## gas-phase dissociative electron attachment e⁻ + GaF3(NHMe2) → GaF2(NHMe2)⁻ (as loosely held pieces) + F
r2SCAN-D4//ωB97X-D3(BJ) results
remark: not checked against measurements
0 K thermochemical threshold energy: 3.67 eV

## gas-phase dissociative ionization e⁻ + ZnMe(SiMe3) → ZnMe + SiMe3⁺ + 2 e⁻
ωB97M-V//ωB97X-D3(BJ) results
remark: not checked against measurements
0 K thermochemical threshold energy: 9.01 eV